{"compound": "Ga/Sb co-substituted anatase TiO₂ with 1 Ga and 1 Sb on the Ti sublattice per 8 f.u.", "system": "space group P-42m, lowest-energy configuration sampled, fully relaxed at zero pressure", "method": "r²SCAN+rVV10", "remark": "not checked against measurements", "maximum deviation of oxygen from its ideal crystallographic position [Å]": 0.06}
{"compound": "Ruddlesden-Popper-type Sr₃Ti₂O₇ with zirconium substituting for 2 of the titanium atoms in 2 formula units", "system": "space group P21/m, lowest-energy configuration sampled, fully relaxed at zero pressure", "method": "r²SCAN+rVV10", "remark": "not checked against measurements; its symmetry isn't settled", "maximum deviation of oxygen from its ideal crystallographic position [Å]": 0.29}
{"compound": "Ruddlesden-Popper-type Sr₂TiO₄ with hafnium substituting for 2 of the titanium atoms in 4 formula units", "system": "space group P21/c, lowest-energy configuration sampled, fully relaxed at zero pressure", "method": "r²SCAN+rVV10", "remark": "not checked against measurements", "maximum deviation of oxygen from its ideal crystallographic position [Å]": 0.19}
{"compound": "perovskite SrHfO3 with 1 Y for Hf and 1 F for O in 8 formula units", "system": "lowest arrangement found, stress-free, space group P1", "method": "r²SCAN+rVV10", "remark": "not checked against measurements", "maximum deviation of oxygen from its ideal crystallographic position [Å]": 0.63, "maximum deviation of fluorine from its ideal crystallographic position [Å]": 0.60}
{"compound": "rutile TiO₂ codoped with 1 Sr_Ti and 2 Ta_Ti per 8 f.u.", "system": "stress-free Cm structure, most stable atomic arrangement found", "method": "r²SCAN+rVV10", "remark": "not checked against measurements", "maximum deviation of oxygen from its ideal crystallographic position [Å]": 0.42}
{"compound": "rutile TiO₂ codoped with 1 Al_Ti and 1 Ta_Ti per 8 f.u.", "system": "lowest-energy configuration found, (101) film coherently strained to MoO₂, space group P1", "method": "r²SCAN+rVV10", "remark": "not checked against measurements; for one orientation of the dopants", "maximum deviation of oxygen from its ideal crystallographic position [Å]": 0.11}
{"compound": "SrTiO₃ in the perovskite structure with 1 H_i and 1 Ti-site Sc per 8 f.u.", "system": "most favorable arrangement found, P1 symmetry, no external stress", "method": "r²SCAN+rVV10", "remark": "not checked against measurements", "maximum deviation of oxygen from its ideal crystallographic position [Å]": 0.49, "mean bond distance around H [Å]": 0.983, "shortest H bond length [Å]": 0.983, "H effective coordination number": 1}
{"compound": "perovskite SrTiO₃/SrZrO₃ (001) superlattice", "system": "period of 1 + 1 cation planes, relaxed to zero stress, Pc symmetry", "method": "r²SCAN+rVV10", "remark": "not checked against measurements", "maximum deviation of oxygen from its ideal crystallographic position [Å]": 0.54}